Simulation summary

crystal	symmetry	system	functional	result
Cr₃VB₂	Fmm2	+0.8% strain applied along the [001] axis	PET-OMat-S (machine-learned potential)	E(ε) − E(0) 0.760 meV/atom; axial stress under uniaxial loading (tensile positive) 3.083 GPa
Sc₂CH₂	P3̄m1	+1% biaxial strain parallel to (0001), zero out-of-plane strain	PET-OMat-S (machine-learned potential)	E(ε) − E(0) 1.899 meV/atom; average in-plane stress (tensile positive) 2.787 GPa
Al₂GaInP₄	Amm2	+1% biaxial strain parallel to (001), zero out-of-plane strain	r²SCAN	E(ε) − E(0) 2.435 meV/atom; average in-plane stress (tensile positive) 1.818 GPa
SnSi₆C	Pm	-0.75% equibiaxial strain in (100)	HISS	E(ε) − E(0) 1.192 meV/atom; average in-plane stress (tensile positive) -1.639 GPa
Zn₃SSeTe	Cm	under +1.12% shear between [001] and [010]	Stillinger-Weber (force field)	E(ε) − E(0) 0.373 meV/atom; tangential stress 0.453 GPa
NiCu₃La₆	Amm2	+0.5% strain applied along the [010] axis	HSE06	E(ε) − E(0) 0.082 meV/atom; axial stress under uniaxial loading (tensile positive) 0.244 GPa
AuCaAs	P6̄m2	+4.5% strain applied along the [11̄00] axis	PET-MAD-S 1.6 (machine-learned potential)	E(ε) − E(0) 10.71 meV/atom; axial stress under uniaxial loading (tensile positive) 3.197 GPa
rhombohedral LAO	-	-3% equibiaxial strain in (0001)	MACE-MPA-0 (machine-learned potential)	E(ε) − E(0) 27.53 meV/atom; average in-plane stress (tensile positive) -13.68 GPa
open-framework silicon (Si24)	Cmcm	+1% biaxial strain parallel to (010), zero out-of-plane strain	GFN1-xTB (tight binding)	E(ε) − E(0) 2.301 meV/atom; average in-plane stress (tensile positive) 1.502 GPa
ZnMg₃O₄	Cmmm	+1% equibiaxial strain in (001)	SCAN+rVV10	E(ε) − E(0) 2.196 meV/atom; average in-plane stress (tensile positive) 3.856 GPa
SnHfO₄	Cmmm	-4.5% biaxial strain parallel to (001), zero out-of-plane strain	r²SCAN	E(ε) − E(0) 84.26 meV/atom; average in-plane stress (tensile positive) -26.59 GPa
thortveitite-type indium disilicate	-	-1% strain applied along the [001] axis	PBEsol	E(ε) − E(0) 0.537 meV/atom; axial stress under uniaxial loading (tensile positive) -1.419 GPa
CaS₃ (calcium trisulfide)	Aea2	-1.5% equibiaxial strain in (001)	r²SCAN+D3(BJ)-ATM	E(ε) − E(0) 2.333 meV/atom; average in-plane stress (tensile positive) -1.135 GPa
NiSi₂ (nickel disilicide)	Fm3̄m	+2.25% equibiaxial strain in (110)	GFN1-xTB (tight binding)	E(ε) − E(0) 3.965 meV/atom; average in-plane stress (tensile positive) 1.773 GPa
LiNbO3-type magnesium titanate	-	-1% strain applied along the [112̄0] axis	PBEsol	E(ε) − E(0) 0.769 meV/atom; axial stress under uniaxial loading (tensile positive) -2.405 GPa
tetragonal yttrium niobate	I4₁/a	+1.5% [001] uniaxial strain, lateral dimensions fixed	r²SCAN+D3(BJ)	E(ε) − E(0) 1.862 meV/atom; axial stress under uniaxial loading (tensile positive) 3.196 GPa